Simulation summary

With r2SCAN+D3(BJ), we obtain for WMo2VS8 (Pm) an atomic volume of 17.8 Å^3/atom.